First-principles data

DFT-PBEsol predicts that Mn at the Fe position in FePd$_{6}$In (P4/mmm, tetragonal) (1-in-4 replacement) has a substitution energy of -0.5 eV.
DFT-HSE06 predicts that a neutral missing Ca atom in CaPd$_{3}$S$_{4}$ (Pm$\bar{3}$n, cubic) (supercell of 32 atoms) (remark: doubtful) has a net spin moment of the cell of 0.250 μB and a largest spin moment on one atom of 0.010 μB.
DFT-r2SCAN predicts that Mn at the Co position (site 2 of 3) in FeCo$_{5}$Pt$_{6}$ (P4/mmm, tetragonal) (dopant: Mn, 10%) has a density of states within about 0.4 eV of the Fermi level of 0.736 states/eV per atom, a spin polarisation near the Fermi level of -54.06 %, a net spin moment of the cell of 32.4 μB and a largest spin moment on one atom of 3.784 μB.
DFT-HSE06 predicts that the Ti$_{4}$TaRu$_{5}$ (110) surface (P4/mmm, tetragonal) (4.3 Å thick film) has a calculated band gap of 0.0 eV.
DFT-HSE06 predicts that CsHgBrI2 (P21/m) has a lattice constant a of 8.346 Å, a lattice constant b of 6.926 Å, a lattice constant c of 9.190 Å, a density of 4.332 g/cm³, a mean distance to the nearest neighbour of 2.875 Å and a β of the conventional cell of 105.6 °.
r2SCAN+SOC predicts that the Mg$_{2}$Ir$_{2}$Si (100) surface (P4/mbm, tetragonal) (9.1 Å thick film) has a work function of 4.0 eV.
DFT-HSE06 predicts that the Sc$_{2}$FeCo$_{3}$ (10$\bar{1}$0) surface (P6$_{3}$/mmc, hexagonal) (12.6 Å thick film) (remark: doubtful) has a work function of 3.3 eV.
DFT-HSE06 predicts that ReSi$_{5}$N$_{8}$ (P1, triclinic) (two widely spaced dopants) has a lattice constant a of 5.733 Å, a lattice constant b of 7.865 Å, a lattice constant c of 7.877 Å and a shortest distance between the two Re atoms of 4.569 Å.
DFT-PBEsol gives the NaZrS$_{2}$ (11$\bar{2}$0) surface (R$\bar{3}$m, rhombohedral) (3.6 Å thick film) a work function of 3.5 eV.
DFT-PBEsol predicts that Se at the Sn position in velikite (Cu$_{2}$HgSnS$_{4}$) (1-in-5 replacement) has a substitution energy of 2.3 eV.
DFT (LDA) predicts that Ru at the Rh position in Rh$_{2}$Cu$_{2}$Zn$_{3}$ (R$\bar{3}$m, rhombohedral) (dopant: Ru, 12.5%) has a density of states within about 0.4 eV of the Fermi level of 0.549 states/eV per atom.
DFT-r2SCAN gives In at the Cu position (site 1 of 2) in kesterite CZGS (1-in-8 replacement) a reflectance at 589 nm of 24.78 %, a refractive index at 589 nm of 2.806, an extinction coefficient at 589 nm of 0.660, a refractive index at 193 nm of 2.616 and an extinction coefficient at 193 nm of 1.723.
GW (G0W0@HSE06) predicts that Cd$_{3}$ZnSSe$_{3}$ (Pm, monoclinic) has a calculated widest gap near the Fermi level of 1.772 eV and a calculated gap between filled and empty levels of 1.772 eV.
SevenNet-l3i5 (machine-learned potential) gives Se at the Te position (site 1 of 3) in MgCd$_{5}$Te$_{6}$ (P$\bar{4}$m2, tetragonal) (1-in-12 replacement) a substitution energy of -0.3 eV.
r2SCAN+D3(BJ)-ATM predicts that Zn$_{2}$Cd$_{4}$S$_{5}$Se (P1, triclinic) has an electron effective mass of 0.16 electron masses.
TASK predicts that a (110) slab of BaPdS$_{2}$ (roughly 11 Å in thickness, outermost Ba sites occupied by Sr) has an electron affinity of 2.9 eV.
DFT (LDA) gives SrPb$_{3}$O$_{4}$ (Pm$\bar{3}$m, cubic) (remark: doubtful: it includes the strain energy of another functional's geometry) an energy of mixing from SrO and PbO in the Fm-3m structure of -32.15 meV/atom.
HSE12s gives Li at the Cu position (site 1 of 4) in zeta-Cu$_{10}$Sn$_{3}$ (P6$_{3}$/m, hexagonal) (1-in-20 replacement) a density of states within about 0.4 eV of the Fermi level of 0.170 states/eV per atom.
PET-OMat-S (machine-learned potential) predicts that a neutral In-on-Sn antisite defect in Ag$_{3}$In$_{4}$Sn (P3m1, trigonal) (32 atoms per supercell, pure elements as reference) has a formation energy of 0.0 eV.
optB88-vdW gives Sb at the Sn position (next to 3 S and 3 Se) in Sn$_{3}$PtS$_{4}$Se$_{4}$ (Pm, monoclinic) (1-in-6 replacement) (remark: doubtful: it includes the strain energy of another functional's geometry) a substitution energy of 1.0 eV.
mBEEF gives As at the S position (site 1 of 6) in LaYb$_{3}$S$_{6}$ (P2$_{1}$/m, monoclinic) (1-in-24 replacement) a density of states within about 0.4 eV of the Fermi level of 0.301 states/eV per atom.
DFT-PBEsol gives Sb substituting for Ga (site 1 of 2) in monoclinic Ga2S3 (Cc) (1 in 24) a calculated widest gap near the Fermi level of 1.527 eV and a calculated gap between filled and empty levels of 1.527 eV. As measured, undoped Ga2S3 (Cc) has a band gap of 2.8 eV.
AM05 gives Mg substituting for Ir in Cr3Ir (Pm-3n) (25% Mg) a density of states within about 0.4 eV of the Fermi level of 1.181 states/eV per atom.
PET-OMat-S (machine-learned potential) gives a neutral missing S atom (4-fold site) in MgMnBi$_{2}$S$_{4}$Cl$_{2}$ (C2/m, monoclinic) (30 atoms per supercell, pure elements as reference) (remark: not the ground state) a formation energy of 1.8 eV.